Calculated properties

- clean a-InGaZnO₄ slab, surface O atom (bonded to 3 Ga; 1.5 Å below the surface's top heavy atom): PBEsol ΔSCF on r2SCAN+rVV10 geometries (remark: its lab check passed, but had no case like this; one small patch, and a learned potential made the glass) O 1s XPS binding energy on the vacuum scale with single-line experimental calibration 537.20 eV, O 1s core-level shift with respect to the substrate line 1.12 eV